First-principles data

[r²SCAN] ordered PbSe0.8Te0.2 (C2/m): average volume per atom = 30.5 Å^3/atom
[MACE-MPA-0 (machine-learned potential)] Cs2TaOCl5 (I4mm): average volume per atom = 32.7 Å^3/atom
[r2SCAN+D3(BJ)] ZrSnSSe3 (P3m1), at 1.5 GPa: average volume per atom = 24.1 Å^3/atom
[r2SCAN+rVV10] Ta2CN (Amm2): average volume per atom = 11.7 Å^3/atom